Calculated properties

DFT (PBE) gives a HfTiN(010) slab (Cmmm) (15.1 Å film) a density of states within about 0.2 eV of the Fermi level of 0.772 states/eV per atom.

DFT (PBEsol) predicts that Cd$_{3}$HgTe$_{4}$ (P$\bar{4}$3m) has an elastic Debye temperature of 153.4 K.

DFT (PBEsol) gives Si$_{3}$Ge$_{2}$Sn (P3m1) an elastic Debye temperature of 391.8 K.

DFT (PBEsol) predicts that the neutral Si self-interstitial in HfSiS (P4/nmm) (under -1% of biaxial strain in the (001) plane, 24-atom cell) has a largest shift of a host atom of 0.325 Å.

DFT (PBEsol) gives a HgZnTe$_{2}$(11$\bar{2}$0) slab (P3m1) (9.0 Å film) a theoretical band gap of 1.21 eV.

DFT (PBE) predicts that HgMgZn2S2Se2 (P1) has a mean electron effective mass of 0.12 m_e.

revTPSS predicts that CoNiSi4 (R-3m) has a density of states within about 0.4 eV of the Fermi level of 0.192 states/eV per atom.

DFT (LDA) predicts that SnSiO$_{4}$ (C222$_{1}$) has a hole mass (harmonic mean over directions) of 3.345 m_e.

DFT (PBE) gives a Be$_{3}$ZnO$_{4}$(110) slab (Amm2) (3.9 Å film) (remark: doubtful: it includes the strain energy of another functional's geometry) a surface energy of 1.57 J/m2.

DFT (PBE) predicts that a substitutional Sb impurity at the Si site in willemite-II trisilicon tetranitride (8.33% Sb) has a lattice constant a of 6.601 Å, a mean distance from the doped site to its 4 nearest neighbours of 2.102 Å and a change in volume per atom of 5.293 %.

MACE-MPA-0 (machine-learned potential) predicts that a β-AgMgSb(100) slab (6.7 Å film) has a surface energy of 0.52 J/m2.

DFT (r2SCAN) gives Co$_{3}$Pt$_{2}$Ni$_{3}$ (P4mm) a lattice constant a of 3.637 Å and a lattice constant c of 7.257 Å.

SevenNet-l3i5 (machine-learned potential) gives a substitutional As impurity at the S site in wurtzite zinc monosulfide (P6$_{3}$mc) (1 in 18) a substitution energy of 1.94 eV.

PET-OMat-S (machine-learned potential) gives ottemannite ditin trisulfide a formation energy of -0.42 eV/atom. Measurements on it find a formation enthalpy of -63 kcal/mol (298 K).

DFT (PBEsol) gives a β-manganese monoboride(001) slab (8.1 Å film) a net magnetic moment of 0.78 μB/atom.

DFT (r2SCAN) predicts that YSc$_{2}$In$_{2}$N$_{5}$ (C2/m) (remark: without LO-TO splitting) has a highest zone-center phonon frequency of 593 cm-1.